Calculated properties

* Ba2Sr2Se3Te (space group Pmmm), -2% biaxial strain in the (001) plane: hybrid DFT (HSE06) calculated smallest direct gap 2.497 eV, energy relative to the unstrained cell 6.811 meV/atom, mean in-plane stress, positive in tension -1.614 GPa
* PtCoBa2N (space group P4/mmm): DFT (r2SCAN) net magnetic moment 0.0 μB/atom
* beta-MgMoO4 (space group C2/m): hybrid DFT (HSE06) shortest distance from Mg to its first shell of neighbours 2.030 Å, longest distance from Mg to its first shell of neighbours 2.180 Å
* WTeO6 (space group P3): DFT (LDA) hole mass (harmonic mean over directions) 6.023 m_e
* NbNa3Se2Te2 (space group Fmm2): optB88-vdW hole mass (harmonic mean over directions) 0.442 m_e
* Ga3B3N4As2 (space group Amm2): r²SCAN+D3(BJ) (remark: doubtful: two programs disagree under rev-vdW-DF2) lattice constant a 6.485 Å
* TaZrHfO6 (space group I4mm): DFT (r2SCAN) formation energy -3.4 eV/atom
* InPTe (space group C2/m): rMGGAC calculated band gap 0.0 eV
* Ir2CoNiAl4 (space group P4mm): rVV10 net magnetic moment 0.1 μB/atom
* In2MnS2Se2 (space group C2), UUD spin structure: LDA+U net magnetic moment 0.2 μB/atom
* Zr3TaGe2 (space group P-3m1): PET-OMat-S (machine-learned potential) shear modulus (Hill average) 38.04 GPa, Young's modulus (Hill average) 103.7 GPa, elastic constant C11 182.3 GPa, elastic constant C12 118.9 GPa, elastic constant C13 77.65 GPa, elastic constant C33 222.5 GPa
* Ni2Pt2Co3Mn (space group P-4m2), at a pressure of 4 GPa: WC density of states within about 0.2 eV of the Fermi level 1.058 states/eV per atom, spin polarisation near the Fermi level -23.98 %, largest spin moment on one atom 3.166 μB